First-principles data

| crystal | system | method | remark | mean bond length ⟨r⟩ of the stretching bonds [Å] | Cartesian spring constant between the bonded atoms along the internuclear axis [eV/Å²] |
|---|---|---|---|---|---|
| α-cristobalite SiO2(101) with 4.9 single silanols per nm² | band of the symmetric C-H stretch of CH3 bonded to C (one mode per cell) at the reacting site after the step O-MoCl4* + AlEt3 → O-MoEtCl3* + AlEt2Cl (earlier: MoCl5 binds at O-H and loses Cl as HCl), 1.6 nm² cell | r2SCAN+rVV10 | the product may have lower forms | 1.094 | 29.6 |